Simulation summary

compound, system, method, remark, result
SrBi2Ta2O9(100) (Cmc21) contacted by YMg(100) (Pm-3m), -, r2SCAN+rVV10 with HSE06 band edges, this method failed a lab check: a barrier's change between two metals on one substrate, electron barrier 0.80 eV; hole barrier 2.94 eV
β-Al1.25In0.25Ga0.5O3/β-(AlxGa1−x)2O3 (x = 0.375) grown on β-Al1.25In0.25Ga0.5O3(−201), -, a dielectric-dependent hybrid+SOC, -, electron barrier from the first layer into the second -0.177 eV; calculated first layer's gap 6.013 eV; calculated second layer's gap 5.869 eV
I4/mcm Fe2B(001) on I41/a ZrGeO4(001), -, r2SCAN+rVV10, this method failed a lab check: work of separation, work of separation 2.03 J/m²
substitutional Sb on the As site at the Pt(001)/GaAs(001) interface, 1.56×10¹⁴ per cm², DFT-r2SCAN, an idealized interface; this method failed its lab check on Si and Ge, electron barrier 0.64 eV; hole barrier 0.32 eV
"(001)-oriented MoSi2 contact on (110)-oriented silicon, with indium substituted for silicon at the interface", 1.59×10¹⁴ per cm², DFT-HSE06, the contact is strongly strained; the reference site may not be converged; an idealized interface; the same calculation in r2SCAN failed its lab check, segregation energy (from the interior of Si) -1.58 eV; segregation energy (from the interior of MoSi2) -2.16 eV; partition energy (inside MoSi2 less inside Si) 0.58 eV
β-Al0.5In0.25Ga1.25O3/β-Ga2O3 on β-Al0.5In0.25Ga1.25O3(010), -, a dielectric-dependent hybrid+SOC, this method failed a lab check: barrier for holes, hole barrier from the first layer into the second 0.092 eV
Rb2PtCl6(110) (Fm-3m)/RbAu(110) (Pm-3m) interface, -, r2SCAN+rVV10 with HSE06 band edges, -, valence offset (film less substrate) -2.26 eV; conduction offset (film less substrate) 0.57 eV
Ru(0001) in contact with Nb2O5(100) (B-type pentoxide type), -, r2SCAN+rVV10 with HSE06 band edges, -, electron barrier 0.84 eV
amorphous HfO2 with a crystalline V metal gate, -, DFT-r2SCAN, a learned potential made the glass; this method failed its lab check, effective work function 3.795 eV
InxGa1−xP (x = 0.3125)/InxAl1−xP (x = 0.5625) grown on GaAs(001), -, HSE06+SOC, -, electron barrier from the first layer into the second -0.024 eV; hole barrier from the first layer into the second 0.267 eV; calculated first layer's gap 1.960 eV; calculated second layer's gap 2.203 eV
AgInSe2(101) (I-42d) contacted by Pd(111) (Fm-3m), -, r2SCAN+rVV10 with HSE06 band edges, this method failed a lab check: a barrier's change between two metals on one substrate, electron barrier 0.02 eV; hole barrier 0.86 eV
HfS2/SnSe vdW heterojunction, -, r2SCAN+rVV10 with HSE06 band edges, "unreliable, as it has next to no gap", electron barrier from the lower sheet into the upper -1.166 eV
Y2C/Ge(110), -, r2SCAN with HSE06 band edges, this method failed its lab check, electron barrier 0.54 eV; hole barrier 0.12 eV
amorphous Ga0.8Sr0.2O1.4/GaN stack, -, DFT-r2SCAN, a learned potential made the glass, insulator density 4.686 g/cm³; insulator's optical permittivity 3.175
In0.125Al0.25Ga0.625As/GaAs1−xSbx (x = 0.1875) grown on GaAs(001), -, HSE06+SOC, -, electron barrier from the first layer into the second -0.102 eV; hole barrier from the first layer into the second -0.388 eV; calculated first layer's gap 1.479 eV; calculated second layer's gap 0.989 eV
O as an interstitial at the interface of Y3Si5(0001) on Si(111), 1.3×10¹⁴ per cm², DFT-HSE06, another sort of site lies lower; an idealized interface; the same calculation in r2SCAN failed its lab check, segregation energy (from the interior of Si) -1.41 eV; segregation energy (from the interior of Y3Si5) -0.99 eV; partition energy (inside Y3Si5 less inside Si) -0.42 eV; shift of the electron barrier (doped less clean) 0.13 eV